low-density amorphous structure of InGaZnO4 at 4.75 grams per cubic centimetre, In atom (with a share of the trapped electrons; neighbours O at 2.15, 2.15 and 2.22 Å; nearest metal Zn at 2.67 Å; 3.53 Å from the defect) at interstitial H (charge -1; as a hydroxyl; nearest metals Zn at 2.4 Å, In at 2.5 Å, Zn at 2.5 Å, Zn at 2.9 Å and Ga at 3.1 Å)
functional: LAK ΔSCF on r2SCAN geometries
remark: not checked against measurements; a learned potential made the glass; metals trap two of the electrons, and in HSE06 such forms are almost never as stable as charge +1; without the cell's charged background, about 0.2 eV higher per unit of positive charge
ΔEB(In 3d) with respect to the pristine-film In average: -0.25 eV